Simulation summary

Formula & Symmetry & Case & Theory & m$_{e}$* [mₑ] \\
\hline
ordered Hf$_{0.4}$Zr$_{0.6}$O$_{2}$ & R$\bar{3}$m & at 7.5 GPa & PBE & 0.99 \\
MgZnSSe & P3m1 & at 1.5 GPa & rev-vdW-DF2 & 0.18 \\